We ran PBE+U on K2VF7 (Pmmn) and found that its net magnetic moment is 0.00 μB/atom. We ran WC on Pd$_{3}$AgCu$_{2}$Sn$_{2}$ (#6) ((001) in-plane biaxial strain of +0.8%) and found that its density of states within about 0.2 eV of the Fermi level is 0.370 states/eV per atom, its energy relative to the unstrained cell is 1.093 meV/atom and its mean in-plane stress, positive in tension is 1.285 GPa. We ran DFT (PBEsol) on AuSbSSe (R3m) (at 3 GPa) (remark: doubtful) and found that its hole mass (harmonic mean over directions) is 0.546 m_e. We ran SevenNet-l3i5 (machine-learned potential) on lithium osmate (LiOsO$_{3}$) (#167) and found that its shear modulus (Hill average) is 71.92 GPa, its Young's modulus (Hill average) is 188.0 GPa, its elastic constant C11 is 291.8 GPa, its elastic constant C12 is 124.6 GPa, its elastic constant C13 is 119.0 GPa and its elastic constant C33 is 189.8 GPa.